Crystal	Symmetry	Case	Theory	Result
Ni2AsCl	P4mm	-	rev-vdW-DF2	calculated density 5.569 g/cm3; average nearest-neighbour interatomic distance 2.355 Å; unit-cell edge length a 3.501 Å; lattice parameter c 5.541 Å; ⟨d⟩ from the Ni site to its 8 NNs 2.426 Å
SnCdS2	P-6m2	on the lattice of SnHgS2	rev-vdW-DF2	average nearest-neighbour interatomic distance 2.555 Å; ⟨d⟩ from the Cd site to its 3 NNs 2.415 Å
Cu5Ni	P-3m1	-	r2SCAN	mean density of states in a window of roughly ±0.2 eV centred on E_F 0.415 states/eV per atom
Ru2Hf4BN	P-3m1	-	PBE	mean density of states in a window of roughly ±0.2 eV centred on E_F 0.727 states/eV per atom